Computed values

| Compound | Theory | Remark | log10 of the forward rate constant in s⁻¹ at 200 °C | log10 of the forward rate constant in s⁻¹ at 300 °C | log10 of the forward rate constant in s⁻¹ at 400 °C | log10 of the site-normalized backward rate constant in s⁻¹ at unit coverages, 300 °C |
|---|---|---|---|---|---|---|
| reaction MoCp(CO)* → Mo(CO)* + (Cp)* on Mo(321) | harmonic transition-state theory on RPBE//rev-vdW-DF2 | the barrier may be far too high, as the path may not begin at the reactant's lowest pose; DFT didn't follow the whole path | 1.6 | 3.6 | 5.0 | 5.0 |
| the reaction CHCC(CH)CHC* → CHCCHC* + CHC* on Ru(10-15) | harmonic transition-state theory on rev-vdW-DF2 | this method missed its lab check on barriers | 9.7 | 10.4 | 10.8 | 1.9 |